| Crystal | Space group | Case | experimental value | Method | Calculated E_gap [eV] |
|---|---|---|---|---|---|
| ordered AlP0.5Sb0.5 | Cm | - | - | SCAN+rVV10 | 1.0 |
| Al7AuLa2 | P4mm | - | - | HISS | 0.0 |
| Ba2GeNi | Cm | - | - | PBEsol | 0.0 |
| CSi | Imm2 | at 2 GPa | CSi (α, P63mc) at ambient pressure: band gap 3.0 eV (300 K) | r2SCAN | 0.5 |
| S5Sb4 | P2_1 | at 2 GPa | - | HSE06+D3(BJ) | 1.7 |
| ordered Mo0.25W0.75Se2 | P-6m2 | - | - | TASK | 1.6 |
| O6Se2Sn | P2_1/c | - | - | HSE06 | 5.0 |
| AuTiZn2 | F-43m | - | - | HSE06 | 0.0 |